First-principles data

Compound, System, Method, Remark, Result
"Si(100)-(2×1), with one H on each dimer atom, after adding 5.1 HCl per nm²", "one impact of a neutral 25 eV Ar atom, polar angle 0°, aim 0.1 Å from highest Si, trajectory clearing Cl at 1.1 Å above the top by 1.65 Å and Si at the top by 0.10 Å, T_slab = 0 K", PBEsol on r2SCAN geometries, "not checked against measurements; one trajectory, not a mean", "lasting energy change (of the relaxed slab and whatever left it, at rest, over the untouched slab and the free projectile) 4.97 eV"
pristine (1̄11) facet of m-HfO₂, "one impact of a neutral 50 eV Ne atom, normal incidence, impact line 0.80 Å from an O atom 1.2 Å below the top and 1.59 Å from a Hf atom 1.2 Å below the top, slab at 0 K", PBEsol on r2SCAN geometries, "not checked against measurements; one trajectory, not a mean", "lasting energy change (of the relaxed slab holding the Ne and whatever left it, at rest, over the untouched slab and the free projectile) 3.69 eV"
Cl-terminated Si₀.₅Ge₀.₅(100)-(2×1) (one Cl per dimer atom), "one impact of a neutral 50 eV Ar atom, incident at 55° from the normal, on a line that passes 1.64 Å from Cl 2.0 Å above the top and 1.44 Å from Cl 1.9 Å above the top, slab at 0 K", r2SCAN+rVV10 on r2SCAN geometries, "not checked against measurements; a longer run might end differently; one trajectory, not a mean", "lasting energy change (of the relaxed slab and whatever left it, at rest, over the untouched slab and the free projectile) 2.19 eV"